Calculations on substitutional Al on the Si site (AlSi) in Fe5Ga2Si (I4/mmm, No. 139) (site fraction 1/4) with GGA-PBEsol yield a density of states within about 0.4 eV of the Fermi energy of 0.874 states/eV per atom, a spin polarisation in the vicinity of the Fermi level of 17.35 %, a total spin magnetic moment of the cell of 9.075 μB and a largest local spin magnetic moment μ_spin of 2.112 μB.

With r²SCAN+D3(BJ), we obtain for a neutral As vacancy in Sb3AsTe3 (C2/m) (42-atom cell) a density of states within about 0.4 eV of the Fermi energy of 0.232 states/eV per atom.

With rVV10, we obtain for substitutional Bi on the Ta site (BiTa) in Ta2Pt3S2Se8 (P-1, No. 2) (site fraction 1/4) a density of states within about 0.4 eV of the Fermi energy of 0.299 states/eV per atom.

Calculations on a neutral Ar interstitial (Ar_i) in Y2Pt4Ge3Si (P-4m2, No. 115) (cell size N_atoms = 30) with r²SCAN yield a density of states within about 0.4 eV of the Fermi energy of 0.321 states/eV per atom.

Calculations on Sc4PtPd2Zn (R-3m, No. 166) with HSE yield a density of states within about 0.4 eV of the Fermi energy of 0.512 states/eV per atom.

With HSE, we obtain for a neutral Cu vacancy (Vac_Cu) in V2PdCu (P4/mmm, No. 123) (cell size N_atoms = 32) a density of states within about 0.4 eV of the Fermi energy of 0.659 states/eV per atom.

Calculations on a neutral Pd vacancy in PdHF6 (C2/m) (32-atom cell) with HSE06+D3(BJ) yield a density of states within about 0.4 eV of the Fermi energy of 0.277 states/eV per atom.

With GGA-PBEsol, we obtain for substitutional Nb on the Ti site (NbTi) in Zr3Ti2Sb3 (P63/mcm, No. 193) (site fraction 1/8) a density of states within about 0.4 eV of the Fermi energy of 0.904 states/eV per atom.

Calculations on a neutral Ag vacancy (VAg) (10-fold site) in SrAg8Ga4 (C2/m, No. 12) (cell size N_atoms = 26) with GGA-PBEsol yield a density of states within about 0.4 eV of the Fermi energy of 0.325 states/eV per atom.

With HSE, we obtain for a neutral Hf vacancy in HfIr4Al3 (P4/mmm) (32-atom cell) a density of states within about 0.4 eV of the Fermi energy of 0.222 states/eV per atom.

With HSEsol, we obtain for a neutral O interstitial (O_i) in CaMg4Rh (Pmma, No. 51) (cell size N_atoms = 48) a density of states within about 0.4 eV of the Fermi energy of 0.422 states/eV per atom.

With LDA, we obtain for Mo2Zn9Al3 (P-3m1, No. 164) a density of states within about 0.4 eV of the Fermi energy of 0.274 states/eV per atom.

With HSEsol, we obtain for substitutional Li on the Mg site (LiMg) in MgPtGa3 (I4mm, No. 107) (20% Li-doped) a density of states within about 0.4 eV of the Fermi energy of 0.304 states/eV per atom.

Calculations on substitutional Cd on the Mg site (CdMg) (site 1 of 5) in Mg15Y (P-6m2, No. 187) (site fraction 1/45) with HSE yield a density of states within about 0.4 eV of the Fermi energy of 0.392 states/eV per atom.

Calculations on K4FeOsRu2O12 (R3m, No. 160) with r²SCAN (remark: doubtful) yield a density of states within about 0.4 eV of the Fermi energy of 0.363 states/eV per atom, a spin polarisation in the vicinity of the Fermi level of 29.55 % and an excess enthalpy over a mechanical mixture of R-3m K2FeRuO6 and R-3m K2OsRuO6 of -50.81 meV/atom.

Calculations on substitutional B on the N site (B_N) (next to 3 Ti and 3 Zr) in ZrTiV2N4 (R-3m, No. 166) (4.17% B-doped) with GGA-PBEsol (remark: doubtful: the cells may differ in a second way, such as a distortion that only some of them made, so their differences needn't come from the stated change) yield a density of states within about 0.4 eV of the Fermi energy of 0.548 states/eV per atom.

With HSEsol, we obtain for a neutral Ru vacancy (VRu) (next to 4 Al and 4 Ti) in Ti2TaRu6Al3 (P-3m1, No. 164) (cell size N_atoms = 36) a density of states within about 0.4 eV of the Fermi energy of 0.359 states/eV per atom.

Calculations on substitutional Nb on the Ti site (NbTi) in TiMoSi3C5 (P3m1, No. 156) (site fraction 1/4) with HSE yield a density of states within about 0.4 eV of the Fermi energy of 0.231 states/eV per atom.

With HSE12, we obtain for PdBiS (P213) a density of states within about 0.4 eV of the Fermi energy of 0.286 states/eV per atom.

With GGA-PBEsol, we obtain for a neutral Sn vacancy (VSn) in PdCuSn4 (Fmmm, No. 69) (cell size N_atoms = 24) a density of states within about 0.4 eV of the Fermi energy of 0.431 states/eV per atom.

With r²SCAN, we obtain for Sc6Al2CN (I4/mmm, No. 139) a density of states within about 0.4 eV of the Fermi energy of 0.335 states/eV per atom.

Calculations on substitutional As on the Sn site (AsSn) (next to 2 Ge and 2 Si) in Sn2Ge5Si (Pm, No. 6) (12.5% As-doped) with LDA yield a density of states within about 0.4 eV of the Fermi energy of 0.178 states/eV per atom.

With BEEF-vdW, we obtain for LaRhPdGa2 (I-4m2, No. 119) a density of states within about 0.4 eV of the Fermi energy of 0.662 states/eV per atom.

Calculations on RhSnPb (Ima2, No. 46) with rev-vdW-DF2 yield a density of states within about 0.4 eV of the Fermi energy of 0.494 states/eV per atom.